First-principles data

Formula & Case & Functional & Remark & Ground-state Hf partial charge from intrinsic atomic orbitals [e] \\
\hline
amorphous HfO$_{2}$ on single-layer WSe$_{2}$ & Hf atom (bonded to 6 O at 2.06 to 2.29 Å and 1 Cl at 2.47 Å; bonded to the added Cl; 2.7 Å into the amorphous HfO2 from the interface) at an O dangling bond (backed by two Hf) with Cl in place of the O (charge 0; 0.9 Å into the amorphous HfO2 from the interface) in a stack & HSE06 on HSE06+D3(BJ) geometries & one small model of the interface & 1.49 \\
orthorhombic Hf0.5Zr0.5O2(100) on amorphous SiO2 & Hf atom (bonded to 5 O at 1.99 to 2.46 Å and 2 F at 2.16 to 2.26 Å; bonded to the added F; 0.7 Å into the orthorhombic Hf0.5Zr0.5O2 from the interface) at an O vacancy with added 2 F (charge 0; 0.7 Å into the orthorhombic Hf0.5Zr0.5O2 from the interface) in a stack & hybrid DFT (HSE06) & one small model of the interface; the alloy is an ordered stand-in & 1.70 \\
amorphous HfO2 on amorphous In3GaZn2O8 & Hf atom (bonded to 5 O at 2.00 to 2.19 Å and 1 N at 2.17 Å; bonded to the added N; 1.5 Å into the amorphous HfO2 from the interface) at N on O's site with added H (charge 0; 0.9 Å into the amorphous In3GaZn2O8 from the interface) in a stack & hybrid DFT (HSE06) & one small model of the interface & 1.53 \\
m-HfO$_{2}$(001) on a-SiO$_{2}$ & Hf atom (bonded to 6 O at 2.04 to 2.31 Å; 2.0 Å from the defect's centre; 3.9 Å into the monoclinic HfO2 from the interface) at an O vacancy (charge -2; 2.5 Å into the monoclinic HfO2 from the interface) in a stack & hybrid DFT (HSE06) & one small model of the interface & 1.06 \\